{"compound": "rhombohedral PdIr2Fe", "space_group": "R3m, no. 160", "system": "(11-20) facet, 6.7 Å film", "method": "PBEsol+DMFT", "largest lasting moment of a d shell in the paramagnet [μB]": 2.616, "largest instantaneous moment of a d shell [μB]": 2.834}
{"compound": "Co2FeSi", "space_group": "P4/mmm", "method": "PBEsol+DMFT", "largest lasting moment of a d shell in the paramagnet [μB]": 2.363, "largest instantaneous moment of a d shell [μB]": 2.612}
{"compound": "TaNi3", "space_group": "P63/mmc", "method": "PBEsol+DMFT", "largest lasting moment of a d shell in the paramagnet [μB]": 0.000, "largest instantaneous moment of a d shell [μB]": 1.035, "mass enhancement of the quasiparticles": 1.175}
{"compound": "Rb6Ag3Cr3Se2Cl16", "space_group": "P1", "system": "middle pair", "method": "PBEsol+DMFT", "largest lasting moment of a d shell in the paramagnet [μB]": 3.196, "largest instantaneous moment of a d shell [μB]": 3.380}